At the HSE06 on r2SCAN geometries level, β-Ga₂O₃:Sb (C2/m) with [Sb] = 3.2×10²¹ cm⁻³ (8.33% of the Ga sites) (periodic array of neutral dopants, site beside 6 O, at the undoped r2SCAN lattice, site symmetry m, no spin-orbit coupling) (remark: not checked against measurements; the conduction band edge is ill-defined) shows a doping-induced energy shift of the bottom level of the split CB edge manifold of -2.151 eV, a spectral weight (split conduction band edge, lowest level) of 46 %, a ΔE of the second-lowest split CBM level (doped minus undoped) of 0.919 eV and a Bloch spectral weight of the next-to-lowest level of the split CB edge of 51 %. According to TASK on r2SCAN geometries, Sn-substituted GaAs (F-43m, 1.56% Sn occupancy on the Ga site, 3.4×10²⁰ cm⁻³) (periodic array of neutral dopants, at the undoped r2SCAN lattice, no spin-orbit coupling) (remark: not checked against measurements) has a doping-induced energy shift of the bottom level of the split CB edge manifold of -0.067 eV, a spectral weight (split conduction band edge, lowest level) of 88 %, a ΔE of the second-lowest split CBM level (doped minus undoped) of 0.156 eV and a Bloch spectral weight of the next-to-lowest level of the split CB edge of 11 %. At the DFT (r2SCAN) level, N-doped Si (Fd-3m, 3.12 at.% substitutional N, 1.5×10²¹ cm⁻³) (periodic array of neutral dopants, at the undoped r2SCAN lattice, site symmetry 3m, no spin-orbit coupling) (remark: not checked against measurements; another form is close in energy, and other methods may prefer it) shows a dopant-induced shift of the lowest split conduction-band-edge level in the minority spin channel of -0.151 eV, a spectral weight of the lowest level of the split conduction band edge (minority spin) of 55 %, a ΔE_CBM (doped − undoped, 2nd-lowest sublevel, minority spin) of 0.364 eV and a spectral weight of the 2nd-lowest sublevel of the split CB edge for minority spin of 34 %. According to LAK on r2SCAN geometries, Sb-doped Ge (Fd-3m, 3.12 at.% substitutional Sb, 1.4×10²¹ cm⁻³) (periodic array of neutral dopants, at the undoped r2SCAN lattice, no spin-orbit coupling, conduction band edge taken at L) (remark: not checked against measurements) has a doping-induced energy shift of the bottom level of the split CB edge manifold of -0.147 eV, a spectral weight (split conduction band edge, lowest level) of 25 %, a ΔE of the second-lowest split CBM level (doped minus undoped) of -0.078 eV and a Bloch spectral weight of the next-to-lowest level of the split CB edge of 75 %. At the HSE06 on r2SCAN geometries level, C-substituted GaAs (F-43m, 3.7% C occupancy on the Ga site, 8.1×10²⁰ cm⁻³) (periodic array of neutral dopants, at the undoped r2SCAN lattice, no spin-orbit coupling) (remark: not checked against measurements; its carriers are neither clearly free nor bound; the conduction band edge is ill-defined) shows a doping-induced energy shift of the bottom level of the split CB edge manifold of -1.191 eV, a spectral weight (split conduction band edge, lowest level) of 24 %, a ΔE of the second-lowest split CBM level (doped minus undoped) of 0.168 eV and a Bloch spectral weight of the next-to-lowest level of the split CB edge of 71 %. At the LAK on r2SCAN geometries level, Bi-substituted SiGe (F-43m, 3.12% Bi occupancy on the Ge site, 7.3×10²⁰ cm⁻³) (ordered alloy, periodic array of neutral dopants, at the undoped r2SCAN lattice, no spin-orbit coupling) (remark: not checked against measurements) shows a doping-induced energy shift of the bottom level of the split CB edge manifold of -0.090 eV, a spectral weight (split conduction band edge, lowest level) of 86 %, a ΔE of the second-lowest split CBM level (doped minus undoped) of 0.050 eV and a Bloch spectral weight of the next-to-lowest level of the split CB edge of 7 %. According to DFT (r2SCAN), heavily doped InGaZnO₄ (R3m) in which 1.4×10²¹ antimony atoms per cm³ replace 11.1% of the gallium atoms (crystal with Ga and Zn in separate layers, periodic array of neutral dopants, at the undoped r2SCAN lattice, no spin-orbit coupling) (remark: not checked against measurements; the conduction band edge is ill-defined) has a doping-induced energy shift of the bottom level of the split CB edge manifold of -0.708 eV, a spectral weight (split conduction band edge, lowest level) of 69 %, a ΔE of the second-lowest split CBM level (doped minus undoped) of 0.961 eV and a Bloch spectral weight of the next-to-lowest level of the split CB edge of 30 %. According to DFT (r2SCAN), Ge-substituted GaAs (F-43m, 1.56% Ge occupancy on the Ga site, 3.4×10²⁰ cm⁻³) (periodic array of neutral dopants, at the undoped r2SCAN lattice, no spin-orbit coupling) (remark: not checked against measurements) has a doping-induced energy shift of the bottom level of the split CB edge manifold of -0.137 eV, a spectral weight (split conduction band edge, lowest level) of 72 %, a ΔE of the second-lowest split CBM level (doped minus undoped) of 0.173 eV and a Bloch spectral weight of the next-to-lowest level of the split CB edge of 26 %. According to DFT (r2SCAN), S-substituted GaAs (F-43m, 1.56% S occupancy on the As site, 3.4×10²⁰ cm⁻³) (periodic array of neutral dopants, at the undoped r2SCAN lattice, no spin-orbit coupling) (remark: not checked against measurements) has a doping-induced energy shift of the bottom level of the split CB edge manifold of -0.100 eV, a spectral weight (split conduction band edge, lowest level) of 89 %, a ΔE of the second-lowest split CBM level (doped minus undoped) of 0.275 eV and a Bloch spectral weight of the next-to-lowest level of the split CB edge of 9 %. At the TASK on r2SCAN geometries level, 4H-SiC (space group P6₃mc) in which P replaces 6.25% of the C atoms (3.0×10²¹ cm⁻³) (periodic array of neutral dopants, site beside 4 Si (hexagonal), at the undoped r2SCAN lattice, site symmetry 3m, no spin-orbit coupling) (remark: not checked against measurements; another form is close in energy, and other methods may prefer it; its carriers are neither clearly free nor bound; the conduction band edge is ill-defined) shows a doping-induced energy shift of the bottom level of the split CB edge manifold of -1.538 eV, a spectral weight (split conduction band edge, lowest level) of 17 %, a ΔE of the second-lowest split CBM level (doped minus undoped) of -0.119 eV, a Bloch spectral weight of the next-to-lowest level of the split CB edge of 13 %, a dopant-induced energy shift of the third-lowest level arising from conduction-band-edge splitting of -0.040 eV and a spectral weight of the third-lowest level into which the conduction band edge splits of 55 %. At the LAK on r2SCAN geometries level, 4H-SiC (space group P6₃mc) in which P replaces 2.08% of the Si atoms (1.0×10²¹ cm⁻³) (periodic array of neutral dopants, site beside 4 C (quasi-cubic), at the undoped r2SCAN lattice, site symmetry 3m, no spin-orbit coupling) (remark: not checked against measurements; another form is close in energy, and other methods may prefer it) shows a doping-induced energy shift of the bottom level of the split CB edge manifold of -0.105 eV, a spectral weight (split conduction band edge, lowest level) of 32 %, a ΔE of the second-lowest split CBM level (doped minus undoped) of -0.055 eV and a Bloch spectral weight of the next-to-lowest level of the split CB edge of 61 %. At the HSE06 on r2SCAN geometries level, heavily doped InGaZnO₄ (R3m) in which 3.1×10²¹ antimony atoms per cm³ replace 25% of the zinc atoms (crystal with Ga and Zn in separate layers, periodic array of neutral dopants, at the undoped r2SCAN lattice, site symmetry m, no spin-orbit coupling) (remark: not checked against measurements) shows a doping-induced energy shift of the bottom level of the split CB edge manifold of -2.118 eV, a spectral weight (split conduction band edge, lowest level) of 44 %, a ΔE of the second-lowest split CBM level (doped minus undoped) of 0.627 eV and a Bloch spectral weight of the next-to-lowest level of the split CB edge of 52 %. According to HSE06 on r2SCAN geometries, Si3Ge (P-4m2) with N on 6.25% of the Ge sites (7.5×10²⁰ cm⁻³) (ordered alloy, periodic array of neutral dopants, at the undoped r2SCAN lattice, site symmetry m, no spin-orbit coupling) (remark: not checked against measurements; another form is close in energy, and other methods may prefer it) has a dopant-induced shift of the lowest split conduction-band-edge level in the minority spin channel of -0.110 eV, a spectral weight of the lowest level of the split conduction band edge (minority spin) of 69 %, a ΔE_CBM (doped − undoped, 2nd-lowest sublevel, minority spin) of 0.206 eV and a spectral weight of the 2nd-lowest sublevel of the split CB edge for minority spin of 17 %. According to DFT (r2SCAN), Ge (Fd-3m) doped with 0.463 at.% substitutional Al (2.0×10²⁰ cm⁻³) (periodic array of neutral dopants, at the undoped r2SCAN lattice, no spin-orbit coupling, conduction band edge taken at L) (remark: not checked against measurements) has a doping-induced energy shift of the bottom level of the split CB edge manifold of 0.011 eV, a spectral weight (split conduction band edge, lowest level) of 75 %, a ΔE of the second-lowest split CBM level (doped minus undoped) of 0.055 eV and a Bloch spectral weight of the next-to-lowest level of the split CB edge of 24 %. At the LAK on r2SCAN geometries level, F-43m 3C-SiC with Ga impurities filling 6.25% of the C sites (N_Ga = 3.0×10²¹ cm⁻³) (periodic array of neutral dopants, at the undoped r2SCAN lattice, no spin-orbit coupling) (remark: not checked against measurements; its carriers are neither clearly free nor bound; the conduction band edge is ill-defined) shows a dopant-induced shift of the lowest split conduction-band-edge level in the minority spin channel of -0.411 eV, a spectral weight of the lowest level of the split conduction band edge (minority spin) of 30 %, a ΔE_CBM (doped − undoped, 2nd-lowest sublevel, minority spin) of 0.227 eV and a spectral weight of the 2nd-lowest sublevel of the split CB edge for minority spin of 65 %. According to TASK on r2SCAN geometries, InP (F-43m) with Sn on 3.12% of the In sites (6.1×10²⁰ cm⁻³) (periodic array of neutral dopants, at the undoped r2SCAN+rVV10 lattice, no spin-orbit coupling) (remark: not checked against measurements; its carriers are neither clearly free nor bound; the conduction band edge is ill-defined) has a lowest majority-spin CBM sublevel shift (doped minus undoped) of -0.258 eV, a share of spectral weight held by the lowest level resulting from the splitting of the majority-spin CBM of 63 %, a doping-induced shift of the second-lowest sublevel of the split conduction band edge (majority spin) of 0.205 eV and a spectral weight of the second-lowest level into which the conduction band edge splits (majority spin) of 34 %. According to LAK on r2SCAN geometries, Se-substituted GaAs (F-43m, 3.12% Se occupancy on the As site, 6.9×10²⁰ cm⁻³) (periodic array of neutral dopants, at the undoped r2SCAN lattice, no spin-orbit coupling) (remark: not checked against measurements) has a doping-induced energy shift of the bottom level of the split CB edge manifold of -0.127 eV, a spectral weight (split conduction band edge, lowest level) of 84 %, a ΔE of the second-lowest split CBM level (doped minus undoped) of 0.123 eV and a Bloch spectral weight of the next-to-lowest level of the split CB edge of 15 %. According to LAK on r2SCAN geometries, F-43m 3C-SiC with 0.926% Te occupancy of the C site (4.5×10²⁰ cm⁻³) (periodic array of neutral dopants, at the undoped r2SCAN lattice, no spin-orbit coupling) (remark: not checked against measurements) has a doping-induced energy shift of the bottom level of the split CB edge manifold of -0.403 eV, a spectral weight (split conduction band edge, lowest level) of 30 %, a ΔE of the second-lowest split CBM level (doped minus undoped) of 0.000 eV and a Bloch spectral weight of the next-to-lowest level of the split CB edge of 66 %. At the LAK on r2SCAN geometries level, Si-substituted InP (F-43m, 3.7% Si occupancy on the In site, 7.3×10²⁰ cm⁻³) (periodic array of neutral dopants, at the undoped r2SCAN+rVV10 lattice, no spin-orbit coupling) (remark: not checked against measurements) shows a doping-induced energy shift of the bottom level of the split CB edge manifold of -0.244 eV, a spectral weight (split conduction band edge, lowest level) of 73 %, a ΔE of the second-lowest split CBM level (doped minus undoped) of 0.381 eV and a Bloch spectral weight of the next-to-lowest level of the split CB edge of 25 %. At the LAK on r2SCAN geometries level, O-substituted GaAs (F-43m, As-site dopant fraction 6.25%, dopant concentration 1.4×10²¹ cm⁻³) (periodic array of neutral dopants, at the undoped r2SCAN lattice, no spin-orbit coupling) (remark: not checked against measurements; its carriers are neither clearly free nor bound; the conduction band edge is ill-defined) shows a doping-induced energy shift of the bottom level of the split CB edge manifold of -1.287 eV, a spectral weight (split conduction band edge, lowest level) of 52 %, a ΔE of the second-lowest split CBM level (doped minus undoped) of 0.719 eV, a Bloch spectral weight of the next-to-lowest level of the split CB edge of 28 %, a dopant-induced energy shift of the third-lowest level arising from conduction-band-edge splitting of 1.188 eV and a spectral weight of the third-lowest level into which the conduction band edge splits of 15 %. At the r2SCAN on r2SCAN+rVV10 geometries level, 2H-MoS₂ (P63/mmc) doped on the S site to Br/(Br + S) = 6.25% (2.3×10²¹ cm⁻³) (bulk layered crystal, periodic array of neutral dopants, at the undoped r2SCAN+rVV10 lattice, no spin-orbit coupling) (remark: not checked against measurements; its carriers are neither clearly free nor bound) shows a doping-induced energy shift of the bottom level of the split CB edge manifold of -0.438 eV, a spectral weight (split conduction band edge, lowest level) of 23 %, a ΔE of the second-lowest split CBM level (doped minus undoped) of -0.185 eV, a Bloch spectral weight of the next-to-lowest level of the split CB edge of 30 %, a dopant-induced energy shift of the third-lowest level arising from conduction-band-edge splitting of -0.067 eV and a spectral weight of the third-lowest level into which the conduction band edge splits of 27 %. According to LAK on r2SCAN geometries, C-substituted SiGe (F-43m, 3.12% C occupancy on the Ge site, 7.3×10²⁰ cm⁻³) (ordered alloy, periodic array of neutral dopants, at the undoped r2SCAN lattice, no spin-orbit coupling) (remark: not checked against measurements) has a doping-induced energy shift of the bottom level of the split CB edge manifold of -0.044 eV, a spectral weight (split conduction band edge, lowest level) of 86 %, a ΔE of the second-lowest split CBM level (doped minus undoped) of 0.093 eV and a Bloch spectral weight of the next-to-lowest level of the split CB edge of 7 %. According to TASK on r2SCAN geometries, F-43m 3C-SiC with N impurities filling 6.25% of the C sites (N_N = 3.0×10²¹ cm⁻³) (periodic array of neutral dopants, at the undoped r2SCAN lattice, no spin-orbit coupling) (remark: not checked against measurements) has a doping-induced energy shift of the bottom level of the split CB edge manifold of -0.392 eV, a spectral weight (split conduction band edge, lowest level) of 32 %, a ΔE of the second-lowest split CBM level (doped minus undoped) of -0.056 eV and a Bloch spectral weight of the next-to-lowest level of the split CB edge of 67 %. According to HSE06 on r2SCAN geometries, Ge (Fd-3m) with Bi on 1.56% of the Ge sites (6.8×10²⁰ cm⁻³) (periodic array of neutral dopants, at the undoped r2SCAN lattice, no spin-orbit coupling, conduction band edge taken at L) (remark: not checked against measurements) has a doping-induced energy shift of the bottom level of the split CB edge manifold of -0.265 eV, a spectral weight (split conduction band edge, lowest level) of 20 %, a ΔE of the second-lowest split CBM level (doped minus undoped) of -0.055 eV and a Bloch spectral weight of the next-to-lowest level of the split CB edge of 74 %. According to LAK on r2SCAN geometries, 4H-SiC (P63mc) with Al on 2.78% of the Si sites (1.3×10²¹ cm⁻³) (periodic array of neutral dopants, site beside 4 C (hexagonal), at the undoped r2SCAN lattice, site symmetry 3m, no spin-orbit coupling) (remark: not checked against measurements; another form is close in energy, and other methods may prefer it) has a doping-induced energy shift of the bottom level of the split CB edge manifold of 0.052 eV, a spectral weight (split conduction band edge, lowest level) of 91 %, a ΔE of the second-lowest split CBM level (doped minus undoped) of 0.238 eV and a Bloch spectral weight of the next-to-lowest level of the split CB edge of 8 %. At the DFT (r2SCAN) level, 3C-SiC (F-43m) with Sb on 0.926% of the C sites (4.5×10²⁰ cm⁻³) (periodic array of neutral dopants, at the undoped r2SCAN lattice, no spin-orbit coupling) (remark: not checked against measurements) shows a doping-induced energy shift of the bottom level of the split CB edge manifold of -0.175 eV, a spectral weight (split conduction band edge, lowest level) of 32 %, a ΔE of the second-lowest split CBM level (doped minus undoped) of 0.017 eV and a Bloch spectral weight of the next-to-lowest level of the split CB edge of 66 %. At the DFT (r2SCAN) level, Ge (Fd-3m) doped with 1.56 at.% substitutional Sn (6.8×10²⁰ cm⁻³) (periodic array of neutral dopants, at the undoped r2SCAN lattice, no spin-orbit coupling, conduction band edge taken at L) (remark: not checked against measurements) shows a doping-induced energy shift of the bottom level of the split CB edge manifold of -0.003 eV, a spectral weight (split conduction band edge, lowest level) of 74 %, a ΔE of the second-lowest split CBM level (doped minus undoped) of 0.132 eV and a Bloch spectral weight of the next-to-lowest level of the split CB edge of 18 %. According to LAK on r2SCAN geometries, 4H-SiC (space group P6₃mc) in which As replaces 6.25% of the C atoms (3.0×10²¹ cm⁻³) (periodic array of neutral dopants, site beside 4 Si (hexagonal), at the undoped r2SCAN lattice, site symmetry 3m, no spin-orbit coupling) (remark: not checked against measurements; another form is close in energy, and other methods may prefer it; its carriers are neither clearly free nor bound; the conduction band edge is ill-defined) has a doping-induced energy shift of the bottom level of the split CB edge manifold of -1.777 eV, a spectral weight (split conduction band edge, lowest level) of 14 %, a ΔE of the second-lowest split CBM level (doped minus undoped) of -0.261 eV, a Bloch spectral weight of the next-to-lowest level of the split CB edge of 15 %, a dopant-induced energy shift of the third-lowest level arising from conduction-band-edge splitting of 0.015 eV and a spectral weight of the third-lowest level into which the conduction band edge splits of 44 %. At the LAK on r2SCAN geometries level, Ge (Fd-3m) with Ga on 1.56% of the Ge sites (6.8×10²⁰ cm⁻³) (periodic array of neutral dopants, at the undoped r2SCAN lattice, no spin-orbit coupling, conduction band edge taken at L) (remark: not checked against measurements) shows a doping-induced energy shift of the bottom level of the split CB edge manifold of 0.038 eV, a spectral weight (split conduction band edge, lowest level) of 85 %, a ΔE of the second-lowest split CBM level (doped minus undoped) of 0.197 eV and a Bloch spectral weight of the next-to-lowest level of the split CB edge of 13 %. According to TASK on r2SCAN geometries, 3C-SiC (F-43m) with Al on 6.25% of the C sites (3.0×10²¹ cm⁻³) (periodic array of neutral dopants, at the undoped r2SCAN lattice, no spin-orbit coupling) (remark: not checked against measurements; its carriers are neither clearly free nor bound) has a dopant-induced shift of the lowest split conduction-band-edge level in the minority spin channel of -0.291 eV, a spectral weight of the lowest level of the split conduction band edge (minority spin) of 27 %, a ΔE_CBM (doped − undoped, 2nd-lowest sublevel, minority spin) of 0.180 eV and a spectral weight of the 2nd-lowest sublevel of the split CB edge for minority spin of 66 %. According to LAK on r2SCAN geometries, 4H-SiC (space group P6₃mc) in which In replaces 2.08% of the C atoms (1.0×10²¹ cm⁻³) (periodic array of neutral dopants, site beside 4 Si (hexagonal), at the undoped r2SCAN lattice, site symmetry 3m, no spin-orbit coupling) (remark: not checked against measurements; another form is close in energy, and other methods may prefer it) has a dopant-induced shift of the lowest split conduction-band-edge level in the minority spin channel of -0.244 eV, a spectral weight of the lowest level of the split conduction band edge (minority spin) of 22 %, a ΔE_CBM (doped − undoped, 2nd-lowest sublevel, minority spin) of 0.074 eV and a spectral weight of the 2nd-lowest sublevel of the split CB edge for minority spin of 70 %. At the DFT (r2SCAN) level, tin-doped P6₃mc ZnO with 2.08% substitution on the zinc sublattice (8.8×10²⁰ dopant atoms/cm³) (periodic array of neutral dopants, at the undoped r2SCAN lattice, no spin-orbit coupling) (remark: not checked against measurements; the conduction band edge is ill-defined) shows a doping-induced energy shift of the bottom level of the split CB edge manifold of -0.339 eV, a spectral weight (split conduction band edge, lowest level) of 83 %, a ΔE of the second-lowest split CBM level (doped minus undoped) of 1.135 eV and a Bloch spectral weight of the next-to-lowest level of the split CB edge of 16 %.